Calculated properties

Crystal	Space group	System	Theory	Remark	Result
TaCo2Ni	I-4m2	(100) surface, 7.2 Å film	vdW-DF-cx	-	density of states N(E) averaged over approximately E_F ± 0.2 eV 1.213 states/eV per atom; spin polarization P close to the Fermi level -31.80 %; highest spin magnetic moment among all atomic sites 1.412 μB
Pd8AuSn2(110) surface	No. 12	7.8 Å thin film	DFT-LDA	-	density of states N(E) averaged over approximately E_F ± 0.2 eV 0.484 states/eV per atom
ZrPd2In	No. 225	-	r2SCAN meta-GGA	-	density of states N(E) averaged over approximately E_F ± 0.2 eV 0.637 states/eV per atom; average Fermi velocity 4.358 10⁵ m/s
Hf3IrAu2Al3(10-10) surface	No. 189	5.8 Å thin film	DFT-LDA	-	density of states N(E) averaged over approximately E_F ± 0.2 eV 0.817 states/eV per atom
YPd3Au4	I4/mmm	(100) surface, 6.1 Å film	DFT (PBEsol)	doubtful	density of states N(E) averaged over approximately E_F ± 0.2 eV 0.433 states/eV per atom
Mg2ScPd2(10-11) surface	No. 164	12.7 Å thin film	r2SCAN meta-GGA	-	density of states N(E) averaged over approximately E_F ± 0.2 eV 0.549 states/eV per atom
Y3RuNi2	P4/mmm	(110) surface, 9.4 Å film	SOGGA	-	density of states N(E) averaged over approximately E_F ± 0.2 eV 0.668 states/eV per atom
Ru2Ir3Co2	C2/m	(001) surface, 15.6 Å film	DFT (PBEsol)	-	density of states N(E) averaged over approximately E_F ± 0.2 eV 1.338 states/eV per atom; spin polarization P close to the Fermi level -11.35 %; highest spin magnetic moment among all atomic sites 1.511 μB
BaPt4Al4	-	thin (101)-oriented layer, about 8 Å thick, orientation given in the ordered crystal's axes, with zinc in place of the outermost aluminum	BEEF-vdW	doubtful	density of states N(E) averaged over approximately E_F ± 0.2 eV 0.504 states/eV per atom
HfTe4(110) surface	No. 124	18.4 Å thin film	r2SCAN+rVV10	-	density of states N(E) averaged over approximately E_F ± 0.2 eV 0.180 states/eV per atom
rock-salt americium monophosphide(001) surface	-	16.8 Å thin film	PBEsol+SOC	-	density of states N(E) averaged over approximately E_F ± 0.2 eV 2.113 states/eV per atom; highest spin magnetic moment among all atomic sites 5.757 μB; magnitude of the largest atomic orbital magnetic moment 1.149 μB
InSnBi(100) surface	No. 107	5.4 Å thin film	HSEsol	doubtful	density of states N(E) averaged over approximately E_F ± 0.2 eV 0.372 states/eV per atom
Fe2Co3	-	thin (0001)-oriented layer, approximately 8 Å thick, {111} in cubic notation, with nickel replacing the outermost cobalt	optB88-vdW	-	density of states N(E) averaged over approximately E_F ± 0.2 eV 0.933 states/eV per atom; spin polarization P close to the Fermi level -71.08 %; highest spin magnetic moment among all atomic sites 2.820 μB
Ba5Mg4Ga	No. 123	-	DFT (PBEsol)	doubtful	density of states N(E) averaged over approximately E_F ± 0.2 eV 0.789 states/eV per atom
Ti3RuPd4	P4/mmm	(110) surface, 11.2 Å film	BEEF-vdW	-	density of states N(E) averaged over approximately E_F ± 0.2 eV 0.753 states/eV per atom
ScNiCu(110) surface	No. 107	11.3 Å thin film	DFT (PBEsol)	-	density of states N(E) averaged over approximately E_F ± 0.2 eV 0.700 states/eV per atom
Y4ScSb5	No. 87	-	r2SCAN meta-GGA	-	density of states N(E) averaged over approximately E_F ± 0.2 eV 0.121 states/eV per atom
Ta3Al(001) surface	No. 63	9.3 Å thin film	HSE06 hybrid DFT	-	density of states N(E) averaged over approximately E_F ± 0.2 eV 0.533 states/eV per atom
Hf8Si(100) surface	No. 139	18.6 Å thin film	DFT-LDA	-	density of states N(E) averaged over approximately E_F ± 0.2 eV 0.984 states/eV per atom
Pd3Zn2Al2(0001) surface	No. 166	20.4 Å thin film	r2SCAN-L	-	density of states N(E) averaged over approximately E_F ± 0.2 eV 0.310 states/eV per atom
NbWSSe3	No. 31	atomically thin sheet, 4-layer stack	r2SCAN meta-GGA	-	density of states N(E) averaged over approximately E_F ± 0.2 eV 0.409 states/eV per atom
Hf2Ni3Cu4(001) surface	No. 12	6.0 Å thin film	SG4	-	density of states N(E) averaged over approximately E_F ± 0.2 eV 0.776 states/eV per atom
Ti2CoIn	No. 12	-	DFT (PBEsol)	-	density of states N(E) averaged over approximately E_F ± 0.2 eV 0.889 states/eV per atom
TiV2	No. 139	-	r2SCAN meta-GGA	-	density of states N(E) averaged over approximately E_F ± 0.2 eV 1.421 states/eV per atom; average Fermi velocity 2.836 10⁵ m/s